Calculated properties

## the aqueous cleavage of the Si-H bond of SiH(SiH3)2-H (a cluster model of silicon) by F⁻, no further explicit waters, etchant at 1 mol/L, associative path
LC-ωPBE-D3(BJ)/SMD//B3LYP-D4 results
remark: this method missed its lab check; no saddle was found, so a constrained structure stands in for it; with so few waters the separated reactants lie too high, so the etchant seems too reactive
Gibbs energy of the first transition state relative to the separated reactants (Si-F forms, 25 °C): 10.1 kJ/mol

## the aqueous cleavage of the Si-O bond of Si(CH3)(OH)2-OSiH3 (a cluster model of a low-k organosilicate) by water, 6 further explicit waters, in pure water, associative path
PBE0-D3(BJ)/SMD//B3LYP-D4 results
remark: this method missed its lab check; in ωB97M-V/SMD it lies below a neighboring minimum, so is no barrier from that side
Gibbs energy of the first transition state relative to the separated reactants (Si-O forms and 2 H transfers, 25 °C): 84.0 kJ/mol

## cleavage of the Si–C bond in SiF3-CH3, a molecular model of low-k organosilicate glass, by the F⁻ ion in water, with 6 extra explicit water molecules and 1 M etchant, via an associative route
PBE0-D3(BJ)/SMD//B3LYP-D4 results
remark: this method missed its lab check; no saddle was found, so a constrained structure stands in for it
Gibbs energy of the first transition state relative to the separated reactants (Si-F forms, 25 °C): 26.9 kJ/mol

## the aqueous cleavage of the Si-O bond of Si(CH3)2F-OSiH3 (a cluster model of a low-k organosilicate) by water, 3 further explicit waters, in pure water, associative path
DLPNO-CCSD(T)/CBS//B3LYP-D4 plus ωB97M-V/SMD solvation results
remark: this method missed its lab check; no saddle was found, so a constrained structure stands in for it; in ωB97M-V/SMD it lies below a neighboring minimum, so is no barrier from that side
Gibbs energy of the first transition state relative to the separated reactants (Si-O forms, 25 °C): 97.2 kJ/mol

## oxidation by H2O2(aq) combined with H3O⁺ of the indium-arsenic bond in the In(OH)2(H2O)-AsH2 cluster used to model InAs, extra explicit H2O: 3, etchant: 1 M and preassociated, oxidation: multistep
r2SCAN-D4/SMD//B3LYP-D4 results
remark: this method missed its lab check; includes the metal's uptake of water; the metal may hold too few waters
Gibbs energy of the first transition state relative to the separated reactants (As-O forms and O-O breaks, 25 °C): -10.6 kJ/mol
Gibbs energy of the second transition state relative to the separated reactants (In-O forms, 25 °C): -315.5 kJ/mol
Gibbs energy of the second intermediate relative to the separated reactants (with the bond whole and a new group other than water on the metal after the oxidant has split, 25 °C): -334.7 kJ/mol

## aqueous Al-P scission with H3PO4 as the etching species (Al(OH)2(H2O)-PH2 cluster for AlP), pathway with the entering group first bound to the metal, at 1 M etchant with 3 more explicit waters
ωB97M-V/C-PCM//B3LYP-D4 results
remark: this method missed its lab check; in ωB97M-V/SMD it lies below a neighboring minimum, so is no barrier from that side; includes the metal's uptake of water; the metal may hold too few waters
Gibbs energy of the first transition state relative to the separated reactants (Al-O forms and H transfer, 25 °C): -7.3 kJ/mol
Gibbs energy of the second transition state relative to the separated reactants (3 H transfers, 25 °C): 3.2 kJ/mol
Gibbs energy of the fourth transition state relative to the separated reactants (Al-P breaks, 25 °C): -104.2 kJ/mol

## hydrolytic Si–O scission aided by NH3(aq) in the Si(CH3)2(OH)-OSi(OH)3 cluster representing a low-k SiCOH dielectric, with 3 extra explicit water molecules and 1 M etchant, via an associative route
LC-ωPBE-D3(BJ)/SMD//B3LYP-D4 results
remark: this method missed its lab check; in ωB97M-V/SMD it lies below a neighboring minimum, so is no barrier from that side
Gibbs energy of the first transition state relative to the separated reactants (Si-O forms and H transfer, 25 °C): 66.7 kJ/mol

## cleavage of the Si-N bond in Si(OH)3-NHSi(OH)3 (Si3N4 cluster model) by aqueous HF in the presence of H3PO4, associative mechanism, 3 additional explicit waters, preformed etchant complex at 1 mol/L
r2SCAN-D4/SMD//B3LYP-D4 results
remark: this method missed its lab check; in ωB97M-V/SMD it lies below a neighboring minimum, so is no barrier from that side
Gibbs energy of the first transition state relative to the separated reactants (Si-F forms and 2 H transfers, 25 °C): 12.8 kJ/mol